Formula	Symmetry	System	Theory	Remark	Result	measured
RuP4	P2_1/c, #14	-	DFT (r2SCAN)	-	incompressibility 156 GPa	-
Mg12SeS22	P3, #143	temperature: 300	hybrid DFT (HSE06)	-	lattice thermal cond. κ_latt ∥ c (T = 300 K, HSE06, Boltzmann eq.) 1.98 W/m-K	-
Zn10PbSn	I4_1/amd, #141	-	DFT (r2SCAN)	-	density 7.87 g/cm3; energy relative to competing phases 81 meV atom⁻¹; atomization energy per atom 1.64 eV/atom; DOS at EF 0.30 per eV per atom	-
TiSi39C40	Pm, #6	-	r2SCAN with the gap of HSE06, with independent particles	-	k (film, λ = 532 nm) 0.00; 532 nm refractive index (RI) of the film 2.65	-
LiAu4	I4/m, #87	-	DFT (r2SCAN)	-	line resistivity at 8 nm linewidth and 300 K (square cross-section, r2SCAN) 22.4 μΩ-cm	-
ScTi4Ni4CuGe5	R3m, #160	-	hybrid DFT (HSE06)	-	net spin moment 0.00 μ_B/atom	-
Cd2HfNbO6	R-3, #148	-	hybrid DFT (HSE06)	-	atomic volume 15.8 Å^3/atom	-
ZnBeO2	I-42d	temperature: 300	hybrid DFT (HSE06)	-	lattice thermal conductivity along the most conductive direction at 300 K from the Boltzmann transport equation with HSE06 27.56 W/m-K; average lattice thermal conductivity without isotope scattering at 300 K from the Boltzmann transport equation using HSE06 27.77 W/m-K; τ_4ph⁻¹/τ_tot⁻¹ for heat-carrying phonons at T = 300 K (HSE06, Boltzmann equation) 3.6 %; Λ50 at 300 K (phonon BTE, HSE06) 159.8 nm; κ_lat (a axis, 300 K, HSE06 BTE) 27.56 W/m-K; bb component of the lattice thermal conductivity tensor at 300 K (BTE with HSE06 force constants) 27.56 W/m-K	-
KTe2	Imm2, #44	-	DFT (r2SCAN)	-	reflectance difference between polarizations at 633 nm 71 points	-
Ag2MgGeO4	I-4, #82	-	DFT (r2SCAN)	-	modulus of rigidity 12 GPa; Young's modulus E 35 GPa	-
TlIr3Sb2Te6	C2/m	temperature: 300	Boltzmann equation in the hybrid HSE06	k-mesh untested	HSE06-BTE ⟨κl⟩ at 300 K 2.28 W/m-K; lattice thermal conductivity along the least conductive direction at 300 K (BTE, HSE06) 0.60 W/m-K; ratio of maximum to minimum directional lattice thermal conductivity at 300 K from the Boltzmann transport equation with HSE06 8.16	-
WO2	P42/mnm	-	r2SCAN+U	-	formation enthalpy -1.99 eV/atom	WO2 (P21/c): formation enthalpy = -563 kJ/mol, or -1.95 eV/atom (298 K)